Computed values

1. GaInNAs(110) slab (#26), 9.9 Å film: DFT-r2SCAN surface formation energy 0.69 J/m^2
2. Pt3Hf2(001) slab (#139), 7.3 Å film: DFT-PBEsol surface formation energy 2.27 J/m^2
3. Zn2CuMgSe4(100) slab (#121), 5.6 Å film: DFT-PBEsol surface formation energy 0.91 J/m^2
4. ZnCdMgSe3(10-10) slab (#186), 7.2 Å film: DFT-r2SCAN surface formation energy 0.36 J/m^2